We ran DFT (PBEsol) on CrTi5ZrN7 [R3m] and found that its net magnetic moment is 0.15 μB per atom. We ran LDA (VWN) on FeRhPd [P4/nmm] and found that its net magnetic moment is 0.99 μB per atom. When MnSn6 [Cmcm] is calculated with mBEEF, the net magnetic moment is 0.51 μB per atom. When Cr2PdS6 [P-31m] (at 2 GPa) is calculated with MS-B86bl, the net magnetic moment is 0.50 μB per atom. We ran DFT (r2SCAN) on monoclinic sodium nickelate (+1.5% biaxial strain in the (001) plane) and found that its net magnetic moment is 0.25 μB per atom. We ran OFR2 on Sr2RuFeSe6 [C2/m] (remark: not the ground state) and found that its net magnetic moment is 0.38 μB per atom. When CrTi2HfC2N2 [Cm] (Cm order with 29% unlike pairs) is calculated with hybrid DFT (HSE06), the net magnetic moment is 0.32 μB per atom. When GdCoPbSi2 [Aem2] (at 7.5 GPa) is calculated with BEEF-vdW, the net magnetic moment is 1.37 μB per atom.